DFT results

Task: estimate the SevenNet-l3i5 (machine-learned potential) result for TiNb5 (Cmmm, orthorhombic) (pressure: 5 GPa) (remark: without LO-TO splitting).
Answer: top zone-centre optical mode 205 1/cm